compound; space group; method; result
Cu(HSeO₃)₂; No. 14; DFT-r2SCAN; "electron mass (at 6° from the normal to the bc plane) 6.4 m_e; electron mass (along b) 40 m_e"
Ca₅In₂As₆; No. 55; r2SCAN+rVV10; "electron mass (along b) 0.23 m_e; electron mass (along c) 0.27 m_e; electron mass (along a) 1.3 m_e"
RbLiZnCl4; P21/m; r2SCAN+rVV10; "electron mass (at 4° from the normal to the ab plane) 0.44 m_e; electron mass (along b) 0.48 m_e; electron mass (at 4° from a) 0.52 m_e"
Lu(HSeO₃)(SeO₃)·2H₂O; No. 19; r2SCAN+rVV10; "electron mass (along b) 6.0 m_e; electron mass (along a) 6.1 m_e; electron mass (along c) 7.3 m_e"
AgB₃O₅; No. 33; DFT-r2SCAN; "electron mass (along c) 0.79 m_e; electron mass (along b) 1.0 m_e; electron mass (along a) 1.1 m_e"
C₈HF₇N₂; No. 145; r2SCAN+rVV10; electron mass (along c) 4.0 m_e
Cs₄As₃; No. 63; r2SCAN+rVV10; "electron mass (along a) 2.6 m_e; electron mass (along c) 2.9 m_e; electron mass (along b) 25 m_e"
BaMgZnV₂O₈; No. 45; DFT-r2SCAN; "electron mass (along a) 2.8 m_e; electron mass (along c) 3.0 m_e; electron mass (along b) 3.8 m_e"
SrZn₂N₂; No. 12; DFT-r2SCAN; "electron mass (at 17° from [10−1]) 0.14 m_e; electron mass (along b) 0.15 m_e; electron mass (at 17° from [101]) 0.17 m_e"
K₄Re₂OCl₁₀; No. 139; r2SCAN+rVV10; electron mass (in the ab plane) 14 m_e
CeScBr₆; No. 162; r2SCAN+rVV10; electron mass (along c) 4.5 m_e
Li₂PuPN; No. 140; DFT-r2SCAN; "electron mass (in the ab plane) 0.23 m_e; electron mass (along c) 11 m_e"
MgSnSb₂; No. 122; r2SCAN+rVV10; "electron mass (in the ab plane) 0.11 m_e; electron mass (along c) 0.10 m_e"
K₃PaNb₂O₉; No. 164; DFT-r2SCAN; "electron mass (in the ab plane) 0.89 m_e; electron mass (along c) 1.4 m_e"
Pb3O2(TeO3); Cmc21; r2SCAN+rVV10; "electron mass (along c) 0.89 m_e; electron mass (along b) 1.1 m_e; electron mass (along a) 2.1 m_e"
C₁₃H₁₈BrNO₂; No. 4; r2SCAN+rVV10; "electron mass (along b) 6.8 m_e; electron mass (at 5° from a) 25 m_e"